{"compound": "α-cristobalite SiO2(101) with a single-silanol density of 4.9 nm⁻²", "system": "band of the torsion of OH bonded to Hf (one mode per cell) at the reacting site before the step Hf-O-H* + SiH(NMe2)3 → Hf-O-SiH(NMe2)2* + HNMe2 (earlier: HfCl4 binds at O-H and loses Cl as HCl, then H2O replaces the grafted group's Cl with OH, releasing HCl (three times)), 1.6 nm² cell", "method": "rev-vdW-DF2", "remark": "not checked against measurements; less sure, as it couples to atoms that were held", "infrared intensity (per cell, field normal to the surface) [km/mol]": 18}